First-principles data

| formula | symmetry | theory | bulk elastic modulus [GPa] |
|---|---|---|---|
| tetragonal Ba₂AgTeO₆ | I4/m | r2SCAN | 108 |
| tetragonal La₂RhPt₃Ga₄ | P4̄m2 | r2SCAN | 130 |
| monoclinic Hf₂(PO₄)₂(SO₄) | Cc | r2SCAN | 78 |
| orthorhombic YZnAl₂ | Cmcm | r2SCAN | 83 |
| tetragonal TlNi₂Se₂ | I4/mmm | r2SCAN | 48 |
| tetragonal CaMg₂Pd₂ | P4/mbm | r2SCAN | 70 |
| monoclinic ScPt₂Si₂ | C2/m | r2SCAN | 169 |
| ZrPdAl | P-62c | r2SCAN | 146 |
| tetragonal Sr₂CuAgN | P4/mmm | r2SCAN | 59 |
| hexagonal Ba₂Sr₃Al₅Ge | P6̄m2 | r2SCAN | 36 |
| Heusler NdCu₂In | - | r2SCAN | 87 |
| monoclinic Pt₃Bi₄ | C2/m | r²SCAN+rVV10 | 90 |